DFT results

CaDy14S18Se6Zr (C2), gap: G0W0, wavelength: 589, thickness: 500 by r2SCAN with independent particles and G0W0's gap -> absorption coefficient at 589 nm 0.44 per μm, limiting solar efficiency of a film 500 nm thick 8.0 %, electronic permittivity by independent particles 5.48